Formula; Space group; Functional; Remark; Highest phonon wavenumber at q = 0 (without LO–TO splitting) [cm-1]
Pb4PBiO; I4mm; GGA-PBEsol; without LO-TO splitting; 301
Zn3Cd2S4Se; No. 44; r²SCAN; without LO-TO splitting; 315